OH/H-terminated Si(100)-(2×1) (one of each per dimer, all OH on the same side of the dimer row), band of the symmetric C-H stretch of CH3 bonded to C (3 modes per cell) at the reacting site after the step O-H* + Hf(NEtMe)4 → O-Hf(NEtMe)3* + HNEtMe, 1.2 nm² cell by PBEsol (remark: not checked against measurements; the product may have lower forms; rough, from few k-points) => total in-plane IR intensity per cell (both components added) 59 km/mol
H-covered Ge(001)-2×1, with its top layer of Si, band of the scissor of SiH2 bonded to two Ge (2 modes per cell) at the reacting site before the step H* + H* → H2(g) (with both atoms from the first of two neighbouring top atoms that aren't dimerised (SiH-H and SiH-H); each site atom also has an outer H), 2.6 nm² cell by r2SCAN+rVV10 (remark: not checked against measurements; this method's intensities are noisy on Si and Ge, and weak ones by twofold or more) => out-of-plane IR intensity per cell 41 km/mol
amorphous SiO$_{2}$ surface carrying 4.1 × 10¹⁴ OH/cm², band of the bend of OH bonded to Si (mixed with the motion of the slab's own bonds; Si-O stretch of OH bonded to Si; one mode per cell) at the reacting site after the step O-H* + SiH2I2 → O-SiH2I* + HI, 1.5 nm² cell by PBEsol (remark: not checked against measurements; one small patch, and a learned potential made the glass; the product may have lower forms) => out-of-plane IR intensity per cell 0.5 km/mol
HfO$_{2}$(-111) (monoclinic, hydroxylated, terminal OH 2.3/nm², bridging OH 2.3/nm²), band of the O-H stretch of hydrogen-bonded OH bonded to two Hf (one mode per cell) at the reacting site after the step O-H* + SiMe2(NMe2)2 → O-SiMe2(NMe2)* + HNMe2, 1.3 nm² cell by r2SCAN+rVV10 (remark: not checked against measurements; the product may have lower forms) => out-of-plane IR intensity per cell 25 km/mol